When Ti2Se in Pnma, No. 62 is calculated with DFT (r2SCAN), the highest phonon frequency ω_max is 327 cm⁻¹, the average phonon frequency is 210 cm⁻¹, the Debye temperature from the first moment of the phonon density of states is 404 K, the widest gap in the phonon density of states is 0 cm⁻¹, the zero-point vibrational energy is 39.1 meV/atom and the specific heat capacity at constant volume c_V (T = 298 K) is 0.391 kJ/(kg K).
We ran DFT (r2SCAN) on FeB-type TiSi (remark: may be too low, without LO-TO splitting) and found that its highest phonon frequency ω_max is 466 cm⁻¹.
We ran DFT (r2SCAN) on thiospinel ZnCo2S4 and found that its highest phonon frequency ω_max is 419 cm⁻¹, its average phonon frequency is 275 cm⁻¹, its Debye temperature from the first moment of the phonon density of states is 528 K, its widest gap in the phonon density of states is 0 cm⁻¹, its zero-point vibrational energy is 51.1 meV/atom and its specific heat capacity at constant volume c_V (T = 298 K) is 0.479 kJ/(kg K).
When Ba3MoO6 in R-3 is calculated with DFT (r2SCAN), the highest phonon frequency ω_max is 734 cm⁻¹, the average phonon frequency is 275 cm⁻¹, the Debye temperature from the first moment of the phonon density of states is 528 K, the widest gap in the phonon density of states is 74 cm⁻¹, the zero-point vibrational energy is 51.2 meV/atom and the specific heat capacity at constant volume c_V (T = 298 K) is 0.346 kJ/(kg K).
When CaB6O10 in P21/c is calculated with DFT (r2SCAN), the highest phonon frequency ω_max is 1525 cm⁻¹, the highest zone-center longitudinal optical phonon frequency is 1520 cm⁻¹, the average phonon frequency is 674 cm⁻¹, the Debye temperature from the first moment of the phonon density of states is 1294 K, the widest gap in the phonon density of states is 91 cm⁻¹ and the zero-point vibrational energy is 125.4 meV/atom.
We ran DFT (r2SCAN) on Ti2O(PO4)2 in C2/m and found that its highest phonon frequency ω_max is 1254 cm⁻¹, its highest zone-center longitudinal optical phonon frequency is 1254 cm⁻¹, its average phonon frequency is 500 cm⁻¹, its Debye temperature from the first moment of the phonon density of states is 959 K, its widest gap in the phonon density of states is 208 cm⁻¹ and its zero-point vibrational energy is 93.0 meV/atom.
When ZnSiN2 in I-42d, No. 122 is calculated with DFT (r2SCAN), the highest phonon frequency ω_max is 1020 cm⁻¹, the highest zone-center longitudinal optical phonon frequency is 1020 cm⁻¹, the average phonon frequency is 503 cm⁻¹, the Debye temperature from the first moment of the phonon density of states is 964 K, the widest gap in the phonon density of states is 46 cm⁻¹ and the zero-point vibrational energy is 93.5 meV/atom.
We ran r2SCAN+rVV10 on Rb2AgVSe4 in Fddd, No. 70 and found that its highest phonon frequency ω_max is 373 cm⁻¹, its highest zone-center longitudinal optical phonon frequency is 371 cm⁻¹, its average phonon frequency is 132 cm⁻¹, its Debye temperature from the first moment of the phonon density of states is 254 K, its widest gap in the phonon density of states is 117 cm⁻¹ and its zero-point vibrational energy is 24.6 meV/atom.
When MgZn4S5 in P3m1, No. 156 is calculated with DFT (r2SCAN), the highest phonon frequency ω_max is 421 cm⁻¹, the average phonon frequency is 219 cm⁻¹, the Debye temperature from the first moment of the phonon density of states is 421 K, the widest gap in the phonon density of states is 9 cm⁻¹, the zero-point vibrational energy is 40.8 meV/atom and the specific heat capacity at constant volume c_V (T = 298 K) is 0.501 kJ/(kg K).
When Ba2CaCuGa2F14 in C2/c, No. 15 is calculated with DFT (r2SCAN), the highest phonon frequency ω_max is 582 cm⁻¹, the highest zone-center longitudinal optical phonon frequency is 582 cm⁻¹, the average phonon frequency is 262 cm⁻¹, the Debye temperature from the first moment of the phonon density of states is 503 K, the widest gap in the phonon density of states is 26 cm⁻¹ and the zero-point vibrational energy is 48.8 meV/atom.
We ran DFT (r2SCAN) on BaY2PdO5 in P4/mbm, No. 127 and found that its highest phonon frequency ω_max is 713 cm⁻¹, its average phonon frequency is 287 cm⁻¹, its Debye temperature from the first moment of the phonon density of states is 551 K, its widest gap in the phonon density of states is 119 cm⁻¹, its zero-point vibrational energy is 53.4 meV/atom and its specific heat capacity at constant volume c_V (T = 298 K) is 0.372 kJ/(kg K).
When LaAsTe in Pnma, No. 62 is calculated with r2SCAN+rVV10 (remark: may be too low, without LO-TO splitting), the highest phonon frequency ω_max is 218 cm⁻¹.